Simulation summary

Ba7I2Br12 (P-6, hexagonal) by r²SCAN+rVV10 -> formation energy -2.5 eV/atom
Ba2(CN2)ICl (Cm) by r²SCAN+rVV10 -> formation energy -1.6 eV/atom